Q: What does r2SCAN + harmonic transition-state theory give for B migration by the interstitial mechanism in NbAl3 [I4/mmm] (in the fastest direction, nearly isotropic) (remark: not checked against measurements)?
A: The log10 of the diffusivity in m²/s (100 °C) is -36.9, the log10 of the diffusivity in m²/s (400 °C) is -23.0, the log10 of the diffusivity in m²/s (800 °C) is -16.2, the activation energy of diffusion (Arrhenius slope at 400 °C) is 2.41 eV and the log10 of the diffusion prefactor D0 in m²/s (400 °C) is -4.9.

Q: What does r2SCAN + harmonic transition-state theory give for S interstitial migration in cobalt monosilicide [P2_13] (remark: not checked against measurements; the small cell strains the interstitial, raising its energy; the small cell strains the saddle, raising its energy; most of the impurity would be trapped at vacancies, so a measured diffusivity would be lower)?
A: The log10 of the diffusivity in m²/s (100 °C) is -13.0, the log10 of the diffusivity in m²/s (400 °C) is -10.7, the log10 of the diffusivity in m²/s (800 °C) is -9.6, the activation energy of diffusion (Arrhenius slope at 400 °C) is 0.38 eV and the log10 of the diffusion prefactor D0 in m²/s (400 °C) is -7.8.

Task: estimate the r2SCAN + harmonic transition-state theory result for C interstitial migration in Ta5N6 [P6_3/mcm] (C replacing N at rest, the N atom expelled, D along [001] (slowest direction)) (remark: not checked against measurements; the real crystal is probably full of vacancies, unlike this ideal one; most of the impurity would be trapped at vacancies, so a measured diffusivity would be lower).
Answer: log10 of the diffusivity in m²/s (100 °C) -54.1, log10 of the diffusivity in m²/s (400 °C) -32.6, log10 of the diffusivity in m²/s (800 °C) -22.6, activation energy of diffusion (Arrhenius slope at 400 °C) 3.57 eV and log10 of the diffusion prefactor D0 in m²/s (400 °C) -5.8

Task: estimate the PBEsol + harmonic transition-state theory on rescaled r2SCAN geometries and vibrations result for S interstitial migration in dititanium nitride [P4_2/mnm] (kick-out configuration with S in place of N at the energy minimum, transport along the fastest axis [001]) (remark: not checked against measurements; the lowest interstitial has a host atom off its site, which may take a high barrier to reach; in the undisturbed crystal it would dissolve less, bind to vacancies more strongly and perhaps move faster; one saddle of the network is mostly a move of host atoms, with an assumed prefactor; reaching this path from the most stable site may cost more).
Answer: log10 of the diffusivity in m²/s (100 °C) -15.5, log10 of the diffusivity in m²/s (400 °C) -11.8, log10 of the diffusivity in m²/s (800 °C) -10.1, activation energy of diffusion (Arrhenius slope at 400 °C) 0.62 eV and log10 of the diffusion prefactor D0 in m²/s (400 °C) -7.2

Q: What does RPBE + harmonic transition-state theory on rescaled r2SCAN geometries and vibrations give for S interstitial migration in titanium disilicide [Fddd] (along [001], the direction of fastest diffusion (a ≤ b ≤ c), at the energy minimum S displaces one Si atom and sits on its lattice site) (remark: not checked against measurements; the lowest interstitial has a host atom off its site, which may take a high barrier to reach; most of the impurity would be trapped at vacancies, so a measured diffusivity would be lower)?
A: The log10 of the diffusivity in m²/s (800 °C) is -11.9 and the log10 of the diffusion prefactor D0 in m²/s (400 °C) is -6.9.

Task: estimate the RPBE + harmonic transition-state theory on rescaled r2SCAN geometries and vibrations result for P interstitial migration in tungsten carbide [P-6m2] (P replacing C at rest, the C atom expelled, D along [001] (slowest direction)) (remark: not checked against measurements; the small cell strains the interstitial, raising its energy; the small cell strains the saddle, raising its energy; the barrier within one plane is at rougher settings; one saddle of the network is mostly a move of host atoms, with an assumed prefactor; one hop wasn't confirmed by a DFT saddle, so a barrier may be higher; most of the impurity would be trapped at vacancies, so a measured diffusivity would be lower).
Answer: log10 of the diffusivity in m²/s (100 °C) -66.9, log10 of the diffusivity in m²/s (400 °C) -40.1, log10 of the diffusivity in m²/s (800 °C) -27.7, activation energy of diffusion (Arrhenius slope at 400 °C) 4.44 eV and log10 of the diffusion prefactor D0 in m²/s (400 °C) -6.8

Task: estimate the RPBE + harmonic transition-state theory on rescaled r2SCAN geometries and vibrations result for B interstitial migration in Ni2Al3 [P-3m1] (in its stable configuration B displaces Ni and occupies its site, in the direction of fastest diffusion, which lies in the (001) plane) (remark: not checked against measurements; the lowest interstitial has a host atom off its site, which may take a high barrier to reach; in the undisturbed crystal it would dissolve less, bind to vacancies more strongly and perhaps move faster; reaching this path from the most stable site may cost more).
Answer: log10 of the diffusivity in m²/s (100 °C) -15.9, log10 of the diffusivity in m²/s (400 °C) -12.0, log10 of the diffusivity in m²/s (800 °C) -10.1, activation energy of diffusion (Arrhenius slope at 400 °C) 0.65 eV and log10 of the diffusion prefactor D0 in m²/s (400 °C) -7.1

Q: What does r2SCAN + harmonic transition-state theory give for Cl interstitial migration in dimolybdenum carbide [Pbcn] (along [010], the slowest diffusion direction) (remark: not checked against measurements; the lowest interstitial has a host atom off its site, which may take a high barrier to reach; in the undisturbed crystal it would dissolve less, bind to vacancies more strongly and perhaps move faster; the small cell strains the saddle, raising its energy; one saddle of the network is mostly a move of host atoms, with an assumed prefactor; most of the impurity would be trapped at vacancies, so a measured diffusivity would be lower; reaching this path from the most stable site may cost more)?
A: The log10 of the diffusivity in m²/s (100 °C) is -38.1, the log10 of the diffusivity in m²/s (400 °C) is -24.1, the log10 of the diffusivity in m²/s (800 °C) is -17.6, the activation energy of diffusion (Arrhenius slope at 400 °C) is 2.33 eV and the log10 of the diffusion prefactor D0 in m²/s (400 °C) is -6.6.

Q: What does RPBE + harmonic transition-state theory on rescaled r2SCAN geometries and vibrations give for C migration by the interstitial mechanism in HfB2 [P6/mmm] (in the fastest direction, within the (001) plane) (remark: not checked against measurements; most of the impurity would be trapped at vacancies, so a measured diffusivity would be lower)?
A: The log10 of the diffusivity in m²/s (100 °C) is -23.5, the log10 of the diffusivity in m²/s (400 °C) is -15.8, the log10 of the diffusivity in m²/s (800 °C) is -12.3, the activation energy of diffusion (Arrhenius slope at 400 °C) is 1.27 eV and the log10 of the diffusion prefactor D0 in m²/s (400 °C) is -6.3.

Q: What does r2SCAN+rVV10 + harmonic transition-state theory on rescaled r2SCAN geometries and vibrations give for P interstitial migration in trinickel silicide [Pm-3m] (pathway passes through substitutional P on the Ni site, with the Ni atom kicked out) (remark: not checked against measurements; the small cell strains the interstitial, raising its energy; the small cell strains the saddle, raising its energy; one saddle of the network is mostly a move of host atoms, with an assumed prefactor; one hop wasn't confirmed by a DFT saddle, so a barrier may be higher; most of the impurity would be trapped at vacancies, so a measured diffusivity would be lower)?
A: The log10 of the diffusivity in m²/s (100 °C) is -14.7, the log10 of the diffusivity in m²/s (400 °C) is -11.4, the log10 of the diffusivity in m²/s (800 °C) is -9.9, the activation energy of diffusion (Arrhenius slope at 400 °C) is 0.54 eV and the log10 of the diffusion prefactor D0 in m²/s (400 °C) is -7.3.

Q: What does r2SCAN+rVV10 + harmonic transition-state theory on rescaled r2SCAN geometries and vibrations give for Cl interstitial migration in dinickel silicide [Pnma] (along the [010] axis of maximum diffusivity) (remark: not checked against measurements; the small cell strains the interstitial, raising its energy; the small cell strains the saddle, raising its energy; an unconverged hop may be higher; most of the impurity would be trapped at vacancies, so a measured diffusivity would be lower)?
A: The log10 of the diffusivity in m²/s (100 °C) is -15.0, the log10 of the diffusivity in m²/s (400 °C) is -11.1, the log10 of the diffusivity in m²/s (800 °C) is -9.4, the activation energy of diffusion (Arrhenius slope at 400 °C) is 0.64 eV and the log10 of the diffusion prefactor D0 in m²/s (400 °C) is -6.4.

Task: estimate the PBEsol + harmonic transition-state theory on rescaled r2SCAN geometries and vibrations result for O migration by the interstitial mechanism in W2C [P-31m] (in the fastest direction, within the (001) plane) (remark: not checked against measurements; most of the impurity would be trapped at vacancies, so a measured diffusivity would be lower).
Answer: log10 of the diffusivity in m²/s (100 °C) -17.5, log10 of the diffusivity in m²/s (400 °C) -12.7, log10 of the diffusivity in m²/s (800 °C) -10.5, activation energy of diffusion (Arrhenius slope at 400 °C) 0.80 eV and log10 of the diffusion prefactor D0 in m²/s (400 °C) -6.7

Q: What does RPBE + harmonic transition-state theory on rescaled r2SCAN geometries and vibrations give for F interstitial migration in platinum dialuminide [Fm-3m] (remark: not checked against measurements; the lowest interstitial has a host atom off its site, which may take a high barrier to reach; in the undisturbed crystal it would dissolve less, bind to vacancies more strongly and perhaps move faster; an unconverged hop may be higher; reaching this path from the most stable site may cost more)?
A: The log10 of the diffusivity in m²/s (100 °C) is -16.0, the log10 of the diffusivity in m²/s (400 °C) is -12.2, the log10 of the diffusivity in m²/s (800 °C) is -10.4 and the activation energy of diffusion (Arrhenius slope at 400 °C) is 0.64 eV.

Task: estimate the r2SCAN + harmonic transition-state theory result for Br interstitial migration in vanadium disilicide [P6_222] (in its stable configuration Br displaces Si and occupies its site, in the direction of fastest diffusion, which lies in the (001) plane) (remark: not checked against measurements; the lowest interstitial has a host atom off its site, which may take a high barrier to reach; in the undisturbed crystal it would dissolve less, bind to vacancies much more strongly and perhaps move faster; the small cell strains the saddle, raising its energy; most of the impurity would be trapped at vacancies, so a measured diffusivity would be lower).
Answer: log10 of the diffusivity in m²/s (100 °C) -30.8, log10 of the diffusivity in m²/s (400 °C) -20.4, log10 of the diffusivity in m²/s (800 °C) -15.6, activation energy of diffusion (Arrhenius slope at 400 °C) 1.72 eV and log10 of the diffusion prefactor D0 in m²/s (400 °C) -7.5

Q: What does RPBE + harmonic transition-state theory on rescaled r2SCAN geometries and vibrations give for an excess helium atom in a-Ta36Si14N50 (averaged over cells, tunneling neglected) (remark: not checked against measurements; a cell of the glass isn't fully settled; the settled glass's own saddles weren't calculated, which makes the barrier unsure; the glass itself settled at a site, which makes this unsure; a most stable site has a host atom moved to another place, and a lower one may have been missed; for H in metallic glasses such barriers are mostly above the measured ones; a learned potential made the glass; may be off by several orders of magnitude)?
A: The log10 of the diffusivity in m²/s (25 °C) is -50.4, the log10 of the diffusivity in m²/s (100 °C) is -41.6 and the log10 of the diffusivity in m²/s (400 °C) is -26.0.

Q: What does PBEsol + harmonic transition-state theory on rescaled r2SCAN geometries and vibrations give for Ar interstitial migration in rhodium aluminide [Pm-3m] (remark: not checked against measurements; the small cell strains the interstitial, raising its energy; the small cell strains the saddle, raising its energy; a lower path may have been missed; most of the impurity would be trapped at vacancies, so a measured diffusivity would be lower)?
A: The log10 of the diffusivity in m²/s (100 °C) is -9.8, the log10 of the diffusivity in m²/s (400 °C) is -8.6, the log10 of the diffusivity in m²/s (800 °C) is -8.1, the activation energy of diffusion (Arrhenius slope at 400 °C) is 0.20 eV and the log10 of the diffusion prefactor D0 in m²/s (400 °C) is -7.1.